Computed values

| Formula | Space group | Method | E_form [eV per atom] |
|---|---|---|---|
| Sc3Hf4TaN8 | R-3m | r2SCAN meta-GGA | -1.95 |